DFT results

amorphous Si3N4 surface with 4.3 NH2 nm⁻² and 4.3 NH nm⁻², reaction N-H* + Ru(EtCp)2 → N-Ru(EtCp)* + EtCpH (Ru(EtCp)2 = bis(ethylcyclopentadienyl)ruthenium) at a full inhibitor layer of 2,2,6,6-tetramethyl-3,5-heptanedione (enol) (bound by Hthd + NH2* → C11H19O2* + NH3; 1.7 per nm²), A = 1.16 nm² per cell / optB88-vdW//r2SCAN+rVV10 (remark: not checked against measurements; from a constrained structure, not a true saddle; its edge-sharing tetrahedra may be unusually reactive; one patch of a glass that a learned potential made; the slab has a lower form) / apparent activation energy relative to the separated reactants: 7.29 eV / reaction barrier from the adsorbed state: 8.37 eV / inhibitor-induced shift in transition-state energy (inhibited minus uninhibited surface, each at its best site): 6.00 eV
Li2AuSn2 (space group I41/amd), r2SCAN structure / r2SCAN / ρ₀λ product along a (constant mean free path approximation): 16.9 ×10⁻¹⁶ Ω m² / resistivity–mean free path product for transport along c, constant-λ approximation: 24.6 ×10⁻¹⁶ Ω m² / ρ0λ from the directionally averaged conductivity in the constant-mean-free-path approximation: 18.9 ×10⁻¹⁶ Ω m²
amorphous TiO2 with 4.1 OH per nm², HfCl4 adsorbed on a full inhibitor layer of trimethoxy(propyl)silane (bound by Si(nPr)(OMe)3 + H* → SiC5H13O2* + CH4O; 2.0 per nm²), 1.46 nm² cell / transition-state theory on optB88-vdW//r2SCAN+rVV10 (remark: not checked against measurements; it binds more strongly between the inhibitors; one patch of a glass that a learned potential made; with estimated vibrations) / Arrhenius activation energy of molecular desorption at 250 °C: 1.38 eV / base-10 logarithm of the rate constant for desorption of the intact molecule in s⁻¹ at 150 °C: 2.0 / base-10 logarithm of the rate constant for desorption of the intact molecule in s⁻¹ at 250 °C: 5.2 / base-10 logarithm of the rate constant for desorption of the intact molecule in s⁻¹ at 350 °C: 7.3
gas-phase reaction [Lu(OH)3]2 → 2 Lu(OH)3 / CCSD(T)//PBE0-D3(BJ) (remark: not checked against measurements) / enthalpy of dissociation at 298 K: 298.0 kJ/mol
clean Si(001)-(2×1) surface, band of the rock of PH2 bonded to Ge (one mode per cell) at the reacting site after the step PH3(g) → PH2* + H* (at the two atoms of one dimer (bare Ge and bare Ge)), in-plane cell area of 2.4 nm² / PBEsol (remark: the product may have lower forms) / harmonic normal-mode frequency: 657 cm⁻¹
pristine (010) facet of Pnma NiSi (smallest lattice constant b), surface Si atom (bonded to 4 Ni and Si, and to C of the adsorbate; 0.1 Å above the adsorbate-free surface's top heavy atom) beside intact adsorbed MgCp2, areal coverage of 0.89 per square nanometer / PBEsol ΔSCF on r2SCAN+rVV10 geometries (remark: its lab check passed, but had no case like this; the thin slab distorts; the surface is metastable, as it has a lower form; partly dissociated, with a bond stretched by over 18%; at best metastable, as a reacted form is lower) / Si 2p3/2 BE (vs. EF, one-point calibration to experiment): 99.79 eV / Si 2p3/2 binding energy shift relative to the substrate peak: 0.03 eV
substitutional Sr on the Hf site with a paired O vacancy at the 180° domain boundary on the (010) plane in polar Pca2₁ Hf0.5Zr0.5O2, tetragonal pattern maintained, in-register polar layers, cation planes alternating along the c axis, defect charge 0, sites (0, 0, 0) and (0.25, -0.25, 0.25) in nonpolar parent coordinates, O site with CN = 3, DW area per defect 53 Å², DW motion keeping each O in its cation tetrahedron / LDA on r2SCAN+rVV10 geometries (remark: not checked against measurements; the defect partly reverses its neighbours; the defect changes its form as the wall passes; a layer can be half reversed, so the wall's places are only nominal; the wall slides freely from some places; a lower form on the path isn't counted; a well on the path isn't counted; an upper bound) / overall DW propagation barrier across the defect site (easier direction): 0.544 eV / overall energy barrier for the domain wall to pass the defect, harder direction: 1.715 eV
gas-phase reaction CoBr → Co + Br / PBE0-D3(BJ) / Co-Br bond length to the leaving ligand in the reactant: 2.208 Å / Wiberg-Mayer bond order to the leaving group (total): 0.80 / k_rel (relaxed force constant) of the bond undergoing dissociation: 196 N/m / q_Bader(LG), reactant (LG = leaving group): -0.53 e / vertical electronic dissociation energy (unrelaxed fragments): 316 kJ/mol
amorphous In-Ga-Zn oxide (In:Ga:Zn = 5:1:6), O atom (bonded to 3 In and 1 Ga; 3.59 Å from the defect) at an O vacancy (charge +2; the missing O was bonded to 1 In, 1 Ga and 2 Zn; nearest metals Zn at 2.0 Å, Ga at 2.1 Å, In at 2.3 Å, Zn at 2.8 Å and Zn at 3.0 Å) / r2SCAN (remark: such values missed their lab check; a learned potential made the glass) / nuclear quadrupole coupling constant C_Q of ¹⁷O: -2.12 MHz / ηQ: 0.73
the gas-phase dissociative electron attachment e⁻ + GaClBr → GaBr⁻ + Cl / ωB97M-V//ωB97X-D3(BJ) (remark: not checked against measurements) / thermochemical threshold Eth(0 K): 1.75 eV
Mo(110), with half a layer of O in threefold hollows (2×1), surface O atom (bonded to 3 Mo, and to Si of the adsorbate; 0.3 Å above the adsorbate-free surface's top heavy atom) beside reacted SiH3(NiPr2) (split into C6H16NSi (on O) and H (on Mo)), coverage 0.89 per nm² / RPBE ΔSCF on r2SCAN+rVV10 geometries (remark: its lab check passed, but had no case like this; other products may be lower) / O 1s BE (vs. EF, one-point calibration to experiment): 531.43 eV
homoepitaxial Cu adatom on Cu(110) under 3% biaxial tensile strain / transition-state theory on r2SCAN+rVV10 (remark: not checked against measurements) / hopping rate per path in the second easiest direction at 25 °C: 5.2e-10 s⁻¹ / hopping rate per path in the second easiest direction at 100 °C: 1.2e-05 s⁻¹ / hopping rate per path in the second easiest direction at 250 °C: 1.2 s⁻¹ / hopping rate per path in the second easiest direction at 400 °C: 680 s⁻¹
hydroxylated bixbyite In2O3(111) surface with a bridging OH density of 3.4 nm⁻², reaction O-H* + O-GaMe2* → (O)2GaMe* + CH4 (later ligand exchange; following O-H* + GaMe3 → O-GaMe2* + CH4; the grafted Ga is bonded to one O and one OH of the surface), A = 1.78 nm² per surface cell / HSE06-D3(BJ)//r2SCAN+rVV10 (remark: not checked against measurements) / E_rxn to the isolated products, best site sampled: 0.78 eV
heavily tellurium-doped 3C-SiC (F-43m, doping concentration 1.5×10²¹ cm⁻³, 3.12% Si-site substitution), periodic dopant array, charge state q = 0, cell fixed to the undoped r2SCAN lattice, local symmetry -43m, no SOC / HSE06 on r2SCAN geometries (remark: this method missed its lab check; another form is close in energy, and other methods may prefer it) / optical mass m_opt of the unperturbed host bands filled to the same electron concentration: 0.402 m_0 / unscreened ħω_p (undoped host, rigid bands, same electron concentration): 3.22 eV
polar orthorhombic (Pca21) HfO2 with Ce on 12.5% of the cation sites, with the dopants clustered on neighbouring sites, stress-free, Hf28Ce4O64 cell, uniform polarization reversal through the tetragonal structure / r2SCAN+rVV10 / average volume per cation in the transition-state structure: 34.03 Å^3 / calculated energy gap (at the transition state): 2.57 eV
water-solvated dianion C2H2O3²⁻, singlet; ligand, in any protonation state: glycolate / B3LYP-D4/C-PCM with 12 explicit outer waters / average number of hydrogen bonds donated to outer-sphere water molecules: 0.0 / mean number of hydrogen bonds donated to the solute by outer-shell water molecules: 7.3
*NH2 → *NH + *H over Rh(211) / r2SCAN+rVV10//rev-vdW-DF2 (remark: the same calculation in rev-vdW-DF2 missed its lab check; the slab's lower magnetic state isn't used) / activation barrier relative to the adsorbed reactant: 1.29 eV
niobium subnitride (space group No. 162), interstitial Ag diffusion / r2SCAN (remark: not checked against measurements) / in-plane migration barrier, (001) plane: 1.39 eV / Em (3D): 2.97 eV / formation energy of the highest transition state for Ag migration, referenced to bulk Ag: 8.07 eV
aqueous-phase scission of the silicon–tin bond in SiF3-SnH3 (a molecular model for SiGeSn) by HF, 3 additional explicit H₂O, etchant at 1 mol L⁻¹, alternative pathway (associative) rather than the lowest found / ωB97M-V/SMD//B3LYP-D4 (remark: this method missed its lab check) / activation free energy at 25 °C (largest rise from the reactants or any earlier minimum): 59.8 kJ/mol
(41-52) twin boundary of WC-structured MoP / RPBE (remark: not checked against measurements) / W_sep: 2.37 J m⁻²
heavily tin-doped 3C-SiC (F-43m, doping concentration 3.0×10²¹ cm⁻³, 6.25% C-site substitution), periodic neutral impurities, r2SCAN lattice of the undoped host, spin-orbit coupling neglected / LAK on r2SCAN geometries (remark: not checked against measurements; the valence band edge is ill-defined) / calculated mean energy of the second-lowest impurity band in the gap (above the valence band edge): 0.89 eV / calculated bottom of the second-lowest impurity band in the gap (above the valence band edge): 0.56 eV / calculated top of the second-lowest impurity band in the gap (above the valence band edge): 1.28 eV / filling of the second-lowest impurity band in the gap: 100 % / share on Sn of the second-lowest impurity band in the gap: 34 % / share on Sn's neighbors of the second-lowest impurity band in the gap: 20 %
BaPtAs2 (space group Cmcm), r2SCAN structure, axes c < a < b / PBEsol / ballistic-limit conductance per cross-sectional area, current crossing the (111) plane: 0.411 ×10¹⁵ S/m²
α-Al2O3 (space group R-3c), interstitial Co, net spin 1 μB at charge 0 and 0 μB at charge -1 / DD-r2SCAN (remark: one charge is never the lowest (negative U); a lower electronic state was found; such values missed their lab check) / vertical absorption energy for exciting an electron from the defect at charge -1 to the conduction band: 3.37 eV / classical (Franck-Condon) emission energy for radiative hole capture at charge -1: 6.78 eV
amorphous SiO2 with 4.1 OH/nm², reaction [C2H3O2]* + Ru(acac)3 → acac* + [C2H3O2]Ru(acac)2 (Ru(acac)3 = tris(acetylacetonato)ruthenium) at a full inhibitor layer of acetic acid (bound by AcOH + OH* → C2H3O2* + H2O; 3.4 per nm²), less one molecule per cell,, A = 1.45 nm² per cell / r2SCAN+rVV10 (remark: not checked against measurements; crowded by its periodic images; one patch of a glass that a learned potential made; the slab has a lower form) / reaction barrier from the adsorbed state: 2.25 eV